Simulation summary

When hexagonal zirconium dialuminide (P6222, hexagonal) is calculated with r2SCAN+SOC, the volume per atom is 19.3 Å3/atom.
When triclinic Ti2PdS6 (P-1, triclinic) is calculated with GLLB-SC (remark: doubtful), the hole effective mass (harmonic mean over directions) is 1.069 mₑ.
When cubic Li3Ge (Fm-3m, cubic) is calculated with DFT-r2SCAN, the formation energy per atom is -0.37 eV/atom.
When rhombohedral Pt5Rh3 (R-3m, rhombohedral) is calculated with MACE-MPA-0 (machine-learned potential), the incompressibility is 250 GPa.